First-principles data

crystal  symmetry  system  functional  remark  result
Sr4ZnCdGe4O2S12  P-4  -  DFT (PBEsol)  doubtful  hole eff. mass (directional harmonic avg.) 2.288 m_0
MgCd3Sn2O8  Pm  -  WC  doubtful  hole eff. mass (directional harmonic avg.) 2.589 m_0
Be2CdSe3  Fdd2  -  HLE17  -  hole eff. mass (directional harmonic avg.) 0.602 m_0
Na3Ba3SbBi2  P-62m  -  BEEF-vdW  -  hole eff. mass (directional harmonic avg.) 0.197 m_0
PdN2O6  P21/c  -  hybrid DFT (HSE06)  doubtful  hole eff. mass (directional harmonic avg.) 4.166 m_0
In3Ga2PAs4  Cm  -  DFT (r2SCAN)  -  hole eff. mass (directional harmonic avg.) 0.086 m_0
Cd2SnSe3S  Cm  -  DFT (PBEsol)  -  hole eff. mass (directional harmonic avg.) 0.310 m_0; mixing enthalpy with respect to I-42m Cd2SnSe4 and I-42m Cd2SnS4 1.422 meV atom⁻¹
Cu4CoSnSiS7  P1  -  DFT (r2SCAN)  not the ground state  hole eff. mass (directional harmonic avg.) 0.418 m_0; G_VRH 34.86 GPa; E_VRH 91.63 GPa; highest spin moment of any atom 2.292 μB; mixing enthalpy with respect to C2 Cu4CoSi2S7 and C2 Cu4CoSn2S7 2.834 meV atom⁻¹; Poisson's ratio (Voigt–Reuss–Hill average) 0.314
CoI3  C2/m  2D slab, thickness of 2 layers  r²SCAN+rVV10  -  hole eff. mass (directional harmonic avg.) 0.696 m_0
Bi2O2BrI  P4mm  -  r²SCAN+D3(BJ)  -  hole eff. mass (directional harmonic avg.) 0.685 m_0
YPSe4  P-1  2D slab, 1 monolayer  DFT (LDA)  -  hole eff. mass (directional harmonic avg.) 1.061 m_0
CsKPb2Br6  Amm2  -  DFT (r2SCAN)  -  hole eff. mass (directional harmonic avg.) 0.736 m_0; G_VRH 7.56 GPa; E_VRH 19.97 GPa; mixing enthalpy with respect to Cmcm CsPbBr3 and Cmcm KPbBr3 1.662 meV atom⁻¹; Poisson's ratio (Voigt–Reuss–Hill average) 0.320; longitudinal sound velocity v_l (polycrystalline) 2.438 km/s